Calculated properties

Compound, Case, Method, Result
gaseous GeMe3(OPh)⁺, "doublet, cation of: trimethyl(phenoxy)germane", ωB97X-D3(BJ), zero-point energy correction 5.603 eV
gaseous nPrCOOH⁺, "doublet, rearranged, cation of: butyric acid", ωB97X-D3(BJ), zero-point energy correction 3.204 eV
gaseous LaH⁻, "doublet, anion of: lanthanum monohydride", ωB97X-D3(BJ), zero-point energy correction 0.071 eV; harmonic vibrational wavenumber 1150 1/cm
gaseous In(NMe2)3, name: tris(dimethylamido)indium, ωB97X-D3(BJ), zero-point energy correction 6.672 eV